Calculated properties

formula & system & method & remark & result \\
\hline
free-standing (110)-cut membrane of rutile-structured TiO2 (P42/mnm) comprising 6 cationic layers & dopants in the second cation layer: 2 Sm for Ti and 1 O vacancy in a bare 2×1 cell of 38 Å² & r²SCAN+rVV10 & not checked against measurements & solution energy (taking up bixbyite Sm2O3 and giving off rutile TiO2) 0.543 eV per Sm; doping-induced change in the vacuum level difference (dopant-side surface minus opposite surface) 0.28 eV \\
free-standing HfO2 slab (parent phase: monoclinic P21/c, orientation: (001), cation layers: 6) & dopants in the second cation layer: 2 Sm for Hf and 1 O vacancy in a bare 2×1 cell of 53 Å² & PBEsol on r²SCAN+rVV10 geometries & not checked against measurements; includes a move of the O vacancy to the surface & E_sol(Sm), bixbyite Sm2O3 consumed, monoclinic HfO2 released 0.409 eV per Sm; doping-induced change in the vacuum level difference (dopant-side surface minus opposite surface) -1.06 eV \\